Simulation summary

- [Ti(C2H5NO2)(OH)(H2O)4]²⁺ in aqueous solution, octahedral, doublet, ligand bound by 1 carboxyl O, protonated at amine N; ligand, in any protonation state: glycinate: B3LYP-D4/C-PCM with no outer waters O-H bond length of the most positive H 0.971 Å, zero-point energy 507.2 kJ/mol, coordination number of Ti 6
- amorphous In2O3, O atom (bonded to 3 In at 2.00 to 2.22 Å), non-defective cell, melt-quench realization 7: HSE06 on r2SCAN geometries (remark: such values missed their lab check; a learned potential made the glass; the sign means little, as η is near 1) quadrupole coupling C_Q of ¹⁷O 5.38 MHz
- LaF3(0001) facet, reaction La(acnac)3* → La vacancy + La(acnac)3(g) (acnac = 4-iminopent-2-en-2-olate) at a top La atom (originally bonded to 9 F), 1.33 nm² slab cell: RPBE//r2SCAN+rVV10 (remark: not checked against measurements; a state may be metastable; crowded by its periodic images) desorption energy of the etch product -0.89 eV
- a-Nb2O5, one triplet O2 molecule, at one cell's bottleneck, in a ring of 8 Nb and 8 O atoms, centred 1.94 Å from the nearest atom of the undisturbed glass, closest contact O to O 2.37 Å: r2SCAN+rVV10 (remark: not checked against measurements; a learned potential made the glass; bonds of the glass change; the search can miss sites where the gas takes an electron or reacts; a lower path may be missing; counted from a lower form of the glass) barrier to diffusion (highest point of the easiest path through the glass, relative to the lowest site) 1.94 eV
- outdiffusion of phosphorus at the TaSi2(10-12) surface with Si termination, 1.0 P/nm², subsurface (≤ 2.15 Å deep) → surface, most stable site of each: rev-vdW-DF2 + harmonic transition-state theory (remark: not checked against measurements; a host atom moved far off its site; metastable, as a structure with a displaced host atom lies over 1 eV lower; rough, as the saddle is mainly a motion of other atoms) log10 of the rate constant in s⁻¹ (200 °C) 9.4, log10 of the rate constant in s⁻¹ (300 °C) 10.0, log10 of the rate constant in s⁻¹ (400 °C) 10.5
- Al2SbAs (No. 115), tantalum replacing aluminum (TaAl), ordered alloy: G₀W₀@r2SCAN + r2SCAN+rVV10 relaxation energies (remark: spin-orbit coupling matters here, and is left out; less sure for a partly filled d or f shell; a charge may not be stable; not converged with the cell's size; not checked against measurements) transition level above valence band (+2/+1) 0.34 eV
- HNMe2 adsorbed on α-cristobalite SiO2(101) with 4.9 Cl per nm², coverage 0.61 per nm², intact: HSE06-D3//r2SCAN+rVV10 (remark: not checked against measurements) adsorption energy (negative if bound) -0.34 eV
- hydroxylated hexagonal La2O3(0001), with 10.0 OH per nm², etch step HBr(g) → Br (on 2 La) + H (on 1 OH) (HBr splitting its H-Br bond, starting over La and O), 1.20 nm² cell: HSE06-D3(BJ)//r2SCAN+rVV10 (remark: not checked against measurements; the surface has many forms, and lower ones may exist; the surface is metastable, as it has a lower form) reaction energy (from the separated reactants to the product) -1.89 eV
- reaction 2 MoOCl4(g) + 3 H2(g) → Mo(s) + MoO2Cl2(g) + 6 HCl(g): optB88-vdW//rev-vdW-DF2 (remark: this method missed its lab check, putting depositions too far uphill) electronic reaction energy 1.47 eV, reaction free energy with each gas at 1 bar (200 °C) -0.04 eV, reaction free energy with each gas at 1 bar (300 °C) -0.36 eV, reaction free energy with each gas at 1 bar (400 °C) -0.66 eV
- gallium(III) arsenide, tin–vacancy complex (SnGa–VGa), charge -1, spin 1/2, about C1 symmetry, nucleus: As with 4 Ga at 2.45 to 2.48 Å, 4.09 Å from the atom with the most spin: r2SCAN on HSE06 geometries (remark: probably depends on the cell's size; sensitive to the k-mesh) quadrupole coupling eQVzz/h of ⁷⁵As 12.1 MHz, net spin on the atom (in its Voronoi cell) 0.044 electrons
- α-aluminum oxide, calcium–fluorine complex (CaAl–FO), defect charge -1, electron spin 1/2, point symmetry ~C1: PBEsol on HSE06 geometries (remark: this charge is never the stable one) net spin on all the Al atoms 0.43 electrons, net spin on all the Ca atoms 0.11 electrons, net spin on all the F atoms 0.12 electrons, net spin on all the O atoms 0.33 electrons
- freestanding HfO2 membrane with (111) faces and 6 cation layers, derived from the polar oIII polymorph (Pca2_1), polar axis c, with 1 × (OH⁻ added on the positive face and H⁺ added on the negative face), doped with 1 Ti for Hf per 45 Å² cell, dopants in the outermost cation layer at the polarization's positive face: r2SCAN+rVV10 (remark: not checked against measurements; sensitive to the arrangement of H; the k-mesh can miss a band edge) ionisation energy (polarization's positive face) 6.59 eV, ionisation energy (polarization's negative face) 6.01 eV, electron affinity (polarization's positive face) 3.38 eV, electron affinity (polarization's negative face) 2.80 eV, calculated band gap (counting any surface states) 3.21 eV